Calculated properties

crystal & space group & system & theory & remark & work function [eV] \\
\hline
MgSc$_{4}$Ag & P4/mmm, #123 & (101) surface plane, 12.6 Å film & PBEsol & - & 3.21 \\
YZr$_{2}$N$_{3}$ & P$\bar{3}$m1, #164 & (10$\bar{1}$0) surface plane, 14.2 Å film & LDA & - & 3.56 \\
SrIr$_{2}$In$_{2}$ & I4/mmm, #139 & (100) surface plane, 4.5 Å film & r2SCAN & - & 3.74 \\
PdAuNiSn2 & P3m1 & (11-20) surface, 8.7 Å film & HSE06 & - & 4.58 \\
MgYNiCu & F-43m & (110) surface, 4.6 Å film & r2SCAN+rVV10 & - & 2.95 \\
Hf2IrSi2 & Immm & (100) surface, 7.5 Å film & HSE06 & - & 4.35 \\
Tc$_{2}$P$_{3}$ & C2/m, #12 & (100) surface plane, 10.2 Å film & r2SCAN+SOC & - & 5.21 \\
TaW$_{2}$B$_{4}$ & Immm, #71 & (100) surface plane, 7.7 Å film & HSE06 & - & 4.45 \\
Ag5Cu4 & Fmm2 & (010) surface, 17.6 Å film & SCAN+rVV10 & - & 4.42 \\
ZrCuSn & P$\bar{6}$m2, #187 & (11$\bar{2}$0) surface plane, 8.8 Å film & PBEsol & - & 4.25 \\
Y$_{5}$PtAu$_{4}$ & P4/mmm, #123 & (101) surface plane, 13.9 Å film & HSE12s & - & 3.38 \\
La2IrPd & P4/mmm & (110) surface, 10.1 Å film & BLYP & - & 1.67 \\
Hf$_{3}$Pt$_{2}$NiAl$_{3}$ & P$\bar{6}$2m, #189 & (10$\bar{1}$0) surface plane, 12.2 Å film & optPBE-vdW & - & 4.25 \\
Ta$_{4}$VMo & P4/mmm, #123 & (110) surface plane, 9.0 Å film & HSE06 & - & 4.87 \\
Ag$_{2}$Cu$_{3}$Al & P2/m, #10 & (110) surface plane, 9.4 Å film & HSE06 & - & 4.44 \\
FeNiSe$_{4}$ & C2/m, #12 & 2D form, 2 layers & r2SCAN & - & 5.26 \\
PdCu$_{4}$Zn$_{5}$ & P4/mmm, #123 & (110) surface plane, 4.2 Å film & PBEsol & doubtful: the cells may differ in a second way, such as a distortion that only some of them made, so their differences needn't come from the stated change & 4.60 \\
Fe$_{2}$Al & P$\bar{3}$m1, #164 & (0001) surface plane, 7.6 Å film & PBEsol & - & 4.00 \\
Li$_{2}$NbF$_{6}$ & P$\bar{3}$1m, #162 & (10$\bar{1}$1) surface plane, 12.5 Å film & HSE06 & - & 4.27 \\
ZrTa$_{8}$Nb$_{2}$ & - & (001) thin film, about 7 Å thick (on the ordered crystal's own axes), with W for the outermost Ta & PBEsol & - & 4.01 \\
Ti2W & I4/mmm & (110) surface, 6.8 Å film & HSE06 & - & 4.70 \\
ScMnSi & P4/nmm, #129 & (001) surface plane, 13.3 Å film & r2SCAN & - & 3.25 \\
RhSn4 & I41/acd & (001) surface, 5.8 Å film & PBEsol & - & 4.21 \\
PbCdSnTe3 & Imm2 & (010) surface, 6.3 Å film & PBEsol & - & 4.21 \\
YRh$_{2}$PdGa$_{4}$ & R$\bar{3}$m, #166 & (11$\bar{2}$0) surface plane, 8.4 Å film & HSE06 & - & 4.37 \\
Hf$_{4}$Sb$_{2}$AsP & - & (11$\bar{2}$0) thin film, about 8 Å thick & PBEsol & - & 4.16 \\
BaSr8Ca4 & I4/m & (100) surface, 7.4 Å film & HSE03 & - & 2.62 \\
VMo$_{3}$ & Immm, #71 & (010) surface plane, 10.9 Å film & HSE06 & - & 4.62 \\
HfAuCuZn & F-43m & (110) surface, 4.5 Å film & r2SCAN & - & 4.42 \\
LaFe$_{2}$PN & Cmcm, #63 & (100) surface plane, 3.7 Å film & HSE06 & - & 3.24 \\
HfPd5Cu2 & I4/mmm & (100) surface, 10.0 Å film & HSE06 & - & 4.39 \\
Sc4FeCo3 & I4/mmm & (100) surface, 10.8 Å film & r2SCAN+rVV10 & - & 4.05 \\